Computed values

formula  space group  case  theory  remark  result
gas-phase dissociative ionization e⁻ + BiPh → Bi + Ph⁺ + 2 e⁻  -  -  PBE0-D3(BJ)//ωB97X-D3(BJ)  not checked against measurements  thermodynamic threshold (T = 0 K) 10.54 eV
non-crystalline In–Ga–Zn oxide with [In]:[Ga]:[Zn] = 5:1:6  -  O atom (bonded to 1 In, 1 Ga and 2 Zn; 3.54 Å from the defect) at an O vacancy holding one H (charge -1; as H on metal; the missing O was bonded to 2 In and 2 Zn; nearest metals Zn at 1.9 Å, In at 2.1 Å, In at 2.1 Å, Zn at 2.5 Å and In at 3.2 Å)  r²SCAN  not checked against measurements; a learned potential made the glass; it may ionize in a larger cell; metals trap two of the electrons, and in HSE06 such forms are almost never as stable as charge +1; without the cell's charged background, about 0.2 eV higher per unit of positive charge; with the core hole its sign may differ  initial-state oxygen 1s core-electron binding energy minus its mean value in the film without defects 0.13 eV; initial-state oxygen 1s core-electron binding energy minus that of the same atom without the defect -0.01 eV
Cu₂O(100) model of the Cu native oxide, with 5.6 bridging OH sites per nm²  -  reaction HfCp(NMe2)3 → Hf(C5H5)(NMe2)2* + NMe2* (with further changes of bonds; HfCp(NMe2)3 = (cyclopentadienyl)tris(dimethylamido)hafnium), cell footprint 1.43 nm²  r²SCAN+rVV10  -  QTAIM charge of the reacting Cu atom at the transition state 0.53 e; QTAIM charge of the reacting O atom at the transition state -1.27 e; QTAIM charge of the reacting Hf atom at the transition state 2.40 e; QTAIM charge of the reacting N atom at the transition state -1.13 e
amorphous InGaZnO4 of low density (4.75 g/cm³)  -  O atom (bonded to 2 In, 1 Ga and 1 Zn; to 1 In, 1 Ga and 2 Zn without the defect; 2.63 Å from the defect) at interstitial H (charge -1; as a hydroxyl; nearest metals Zn at 2.4 Å, In at 2.7 Å, In at 2.8 Å, Zn at 2.9 Å and In at 2.9 Å)  HSE06 on r²SCAN geometries  such values missed their lab check; a learned potential made the glass; metals trap two of the electrons, and in HSE06 such forms are almost never as stable as charge +1; includes a lasting rearrangement of the glass  C_Q(¹⁷O) 2.16 MHz
non-crystalline In–Ga–Zn oxide with [In]:[Ga]:[Zn] = 2:1:2  -  Zn atom (bonded to 3 O; to 4 O without the defect; 2.59 Å from the defect) at an O vacancy holding two H (charge 0; as two H on metals; the missing O was bonded to 2 In and 2 Zn; nearest metals In at 2.2 Å, In at 2.2 Å, Zn at 2.6 Å, Zn at 3.1 Å and In at 3.7 Å)  r²SCAN  such values missed their lab check; a learned potential made the glass; the sign means little, as η is near 1  ⁶⁷Zn quadrupole coupling constant (C_Q) 43.5 MHz; EFG tensor asymmetry 0.95
gas-phase dissociation GeMe2Cl2 → GeMe2Cl + Cl  -  -  PBE0-D3(BJ)//ωB97X-D3(BJ)  not checked against measurements  D_0 4.23 eV
Mo  Im-3m  in shear on (110) along [1-11], other stresses relaxed  r²SCAN  -  small-strain shear modulus 135 GPa
the reaction Al(N(CH3)2)3I* → Al(N(CH3)2)2I* + N(CH3)2* on Al-terminated Al3Ti(110)  -  -  rev-vdW-DF2  this method puts whole depositions too far uphill  reaction energy with each species adsorbed separately -1.05 eV
gaseous Ta(NtBu)(NMe2)  -  name: (tert-butylimido)(dimethylamido)tantalum  ωB97M-V//ωB97X-D3(BJ)  -  change in cation energy upon geometry optimization from the neutral structure -0.12 eV; anion energy change on optimisation from the neutral molecule's geometry -0.26 eV
AlN  -  C incorporated on the Al sublattice (CAl), neutral, off-center C, 1 unpaired electron, defect concentration 1×10²⁰ cm⁻³  HSE06 (partly with r²SCAN force constants) + T-matrix and Boltzmann transport  the same calculation in r2SCAN missed its lab check; leaves out scattering by the defect's spin or reorientation  κL (⊥ c, 300 K) 199 W/m-K; lattice thermal conductivity along the c axis at 300 K 187 W/m-K
reaction CH₂OH(a) → CHOH(a) + H(a) on RhSi(011) in the MnP structure with Si termination (axes b < a < c)  -  -  optB88-vdW//rev-vdW-DF2  the same calculation in rev-vdW-DF2 missed its lab check  forward barrier Ea,fwd, referenced to the adsorbed reactant 0.88 eV
an O vacancy with added H near the interface of amorphous HfO2 on amorphous In3GaZn2O8  -  2.0 Å into the amorphous HfO2 from interface 1  HSE  one site in one model; a lower structure may be missing; the passivant doesn't stay bonded at the defect; its depth differs with its charge; not checked against measurements  binding energy of H relative to interstitial H at 5.6 Å into the amorphous HfO₂, positive for bound, EF at the a-In₃GaZn₂O₈ VBM 0.20 eV; binding energy of H relative to interstitial H at 5.6 Å into the amorphous HfO₂, positive for bound, EF at the a-In₃GaZn₂O₈ midgap 0.20 eV; EB, positive when bound, relative to interstitial H 5.6 Å deep in amorphous HfO₂, EF = E_CBM of amorphous In₃GaZn₂O₈ 0.20 eV
bare W(110) surface  -  reaction Hf(NMe2)4 → C8H23HfN4* + H* (by C-H scission; Hf(NMe2)4 = tetrakis(dimethylamido)hafnium) at a full inhibitor layer of aniline (bound by aniline → C6H6N* + ½ H2; 2.0 per nm²), less one molecule per cell,, cell footprint 1.48 nm²  optB88-vdW//r²SCAN+rVV10  not checked against measurements  energy change of reaction from isolated reactants to adsorbed products -3.18 eV
wz-Al₀.₇₅Sc₀.₂₅N:Zn,Ti with 8.33% Zn and 8.33% Ti as percentages of all cation sites  -  zero stress, single Al₂₈Sc₁₂Ti₄Zn₄N₄₈ SQS, monodomain state  DFT-LDA  the same calculation in r2SCAN+rVV10 missed its lab check  piezoelectric strain coefficient d33 29.1 pm/V; piezoelectric strain coefficient d31 -10.5 pm/V; piezoelectric strain coefficient d15 -2.7 pm/V; substrate-clamped piezoelectric response d33,f along c 14.11 pm/V
(101̄0) LaCl₃  -  reaction La* + PMe3(g) → La(PMe3)* at a top La atom (originally bonded to 8 Cl), simulation cell with a 1.96 nm² cross-section parallel to the surface  rev-vdW-DF2//r²SCAN+rVV10  not checked against measurements  ΔE of ligand uptake -1.19 eV
free pair of neutral arsenic and tungsten atoms  -  lowest state found, referenced to the free atoms  scalar-relativistic PBE0  not checked against measurements; lacks spin-orbit coupling, which matters here  V(r = 1.6 Å) 9.883 eV; V(r = 1.8 Å) 0.962 eV; V(r = 2 Å) -2.415 eV; V(r = 2.2 Å) -3.247 eV